Calculated properties

| compound | theory | remark | result |
|---|---|---|---|
| amorphous Ge47Se53 | r²SCAN with HSE06's shift | a learned potential made the glass; this method failed a lab check: Tauc gap, between like materials | calculated Tauc-plot optical bandgap 0.990 eV |
| glassy Ge-Se-Si (33 at.% Se and 27 at.% Si, balance Ge) | r²SCAN with HSE06's shift | a learned potential made the glass; this method failed a lab check: Tauc gap, between like materials | calculated Tauc-plot optical bandgap 0.981 eV |
| glassy Zr-Ti-Si-Hf-O (cation ratio Zr:Ti:Si:Hf = 58:26:11:5) | r²SCAN with HSE06's shift | a learned potential made the glass | calculated Tauc-plot optical bandgap 4.460 eV; refractive index at a wavelength of 633 nm 2.158 |
| amorphous Si80Al20 oxide | r²SCAN with HSE06's shift | a learned potential made the glass | calculated Tauc-plot optical bandgap 7.054 eV; refractive index at a wavelength of 633 nm 1.480 |
| glassy Ge-Se-Sb-S (28 at.% Se, 20 at.% Sb and 20 at.% S, balance Ge) | r²SCAN with HSE06's shift | a learned potential made the glass; this method failed a lab check: Tauc gap, between like materials | calculated Tauc-plot optical bandgap 0.939 eV |
| glassy aluminum silicon zirconium oxide (Si/(Al+Si+Zr) = 0.26, Zr/(Al+Si+Zr) = 0.15) | r²SCAN with HSE06's shift | a learned potential made the glass | calculated Tauc-plot optical bandgap 5.515 eV; refractive index at a wavelength of 633 nm 1.724 |
| glassy HfAlSiON (23.6 at.% Hf, 8.5 at.% Al, 6.6 at.% Si, 38 at.% O and 23.3 at.% N) | r²SCAN with HSE06's shift | a learned potential made the glass | calculated Tauc-plot optical bandgap 3.798 eV; refractive index at a wavelength of 633 nm 2.178 |
| amorphous Al61Nb22Hf17 oxide | r²SCAN with HSE06's shift | a learned potential made the glass | calculated Tauc-plot optical bandgap 4.495 eV; refractive index at a wavelength of 633 nm 1.914 |